Simulation summary

[r2SCAN+DMFT at 600 K] ruthenium rhenium oxide RuReO4 (P21, No. 4), double counting: following, bands: r2scan, kelvin: 600: magnetic-ion contribution to the states at the poorer edge of the DMFT gap (0 if there is no gap or a wide band sets it) = 0.00 %
[r2SCAN+U+rVV10] scandium vanadium oxide ScV2O6 (Cm, No. 8): ρ_calc = 3.49 g/cm3, signed distance to the hull of all other phases (positive above) = 75 meV/atom